{"formula": "Ga3In2P4Sb", "sg": "Cm, #8", "xc": "r2SCAN", "conduction-band effective mass [m_0]": 0.09}